- RbKAuAs [P21/m]: DFT-PBEsol (remark: without LO-TO splitting) ω_max(Γ) 212 cm⁻¹
- nickel oxide NiO [R3̄m]: r²SCANh largest on-site spin moment 1.673 μB; vs experimental value: ordered moment 2 μB (rhombohedral, for Ni, neutron diffraction)
- Pb₄GeSn₃ [Cmm2], under uniaxial strain of +1.2% in the [001] direction: PET-MAD-S 1.6 (machine-learned potential) average volume per atom 36.8 Å3/atom
- tantalum vanadium carbide TaVC₂ [Pmmn]: DFT-PBEsol (remark: without LO-TO splitting) ω_max(Γ) 691 cm⁻¹